DFT results

Formula; Case; Theory; Remark; Reaction enthalpy at 298 K [eV]
reaction 2 Al(CH3)3(g) + 5 MoO2Cl2(g) → Mo(s) + 4 MoOCl2(g) + 2 AlCl(g) + 6 CO(g) + 9 H2(g); -; ωB97M(2) with measured sublimation enthalpies; the same calculation in ωB97M-V missed its lab check; 15.19
reaction Ru(PhEt)(chd)(g) + 10 H2(g) → Ru(s) + C6H6(g) + 8 CH4(g); PhEt: ethylbenzene, chd: 1,3-cyclohexadiene; CCSD(T) with measured sublimation enthalpies; -; -7.36